## BeCu₂Se₄Si (space group No. 82)
DFT-r2SCAN results
density ρ: 5.07 g/cc
energy above the convex hull of competing phases: 3 meV atom⁻¹
cohesive energy: 3.81 eV/atom